DFT results

SiF on the (0001) surface of ruthenium was studied in rev-vdW-DF2, where its minimum bond length from adsorbed-species silicon to surface ruthenium equals 2.36 angstrom and its d(F–Si) in the adsorbate equals 1.60 angstrom.